Calculations on a Ni dopant on a Si site (Ni$_\text{Si}$) in disilicon dinitride oxide in Cmc2$_1$, #36 (charge 0, spin 2, about C1 symmetry, nucleus: Ni with 1 O at 1.77 Å and 3 N at 1.84 to 1.90 Å, part of the defect and with the most spin) with r²SCAN on HSE06 geometries (remark: transition-metal guests' couplings missed their lab check; the orbital term is left out, and may be large) yield a ⁶¹Ni anisotropic hyperfine interaction constant b (A$_∥$ = a + 2b) of 7.62 MHz.